First-principles data

scheelite-type VLuO4 was studied in r²SCAN, where its effective mass of electrons equals 2.25 m_0.
PbCoIrO6 (P-31c) was studied in PBEsol+DMFT, where its maximum PM-phase persistent d-shell moment equals 0.072 μ_B, its maximum instantaneous local moment of a d shell equals 1.220 μ_B and its QP mass enhancement equals 1.032.
Within GGA-PBEsol, Ti2V2O7 (Fd-3m) is found to have an E_f of -2.51 eV atom⁻¹.
Bi2MgK2Rb2 (R-3m) was studied in MACE-MPA-0 (machine-learned potential), where its lowest optical phonon frequency at Γ (imaginary shown as negative) equals 21.02 cm⁻¹.
TlCs2I3 (Immm) was studied in CAM-B3LYP, where its calculated direct gap Eg,dir equals 6.909 eV.
V2Fe3Sn3 (Pmmm) was studied in SevenNet-0 (machine-learned potential), where its E_f equals 0.07 eV atom⁻¹.
CuPdTi4 (P4/mmm) was studied in EAM (force field) (remark: doubtful: it relaxed to a cell whose proportions differ from the given one's by over 8%), where its K0 equals 121 GPa.
β-Li3PO4 (Pmn21) (-1% strain applied along the [100] axis) was studied in LDA, where its E_strain equals 0.298 meV/atom and its tension-positive uniaxial stress equals -1.060 GPa.